Calculated properties

Calculations on a surface Ru atom (bonded to H and 9 Ru, and to Si of the adsorbate; 0.1 Å above the adsorbate-free surface's top heavy atom; one of 3 alike) beside intact adsorbed SiH3 on bare (0001)-oriented ruthenium surface (coverage 0.99 per nm²) with r2SCAN+rVV10 (remark: at best metastable, as a reacted form is lower) yield a bond length Ru-H of 1.72 Å, a shortest bond length Ru-Ru of 2.62 Å, a longest bond length Ru-Ru of 2.83 Å and a bond length Ru-Si (to the adsorbate) of 2.41 Å.